| formula | case | method | remark | C_Q (e²qQ/h) of ²H [MHz] | η_Q |
|---|---|---|---|---|---|
| amorphous InGaZnO4 of low density (4.75 g/cm³) | H atom (of a hydroxyl; nearest O at 0.980 and 1.85 Å; its O has Zn at 2.03 Å (which has 4 O), Zn at 2.09 Å (4 O), In at 2.15 Å (5 O)) at interstitial H (charge +1; as a hydroxyl; nearest metals Zn at 2.4 Å, In at 2.5 Å, Zn at 2.8 Å, Zn at 2.9 Å and Ga at 3.2 Å) | LAK on r2SCAN geometries | such values missed their lab check, which had only other elements; a learned potential made the glass; includes a lasting rearrangement of the glass | 0.249 | 0.07 |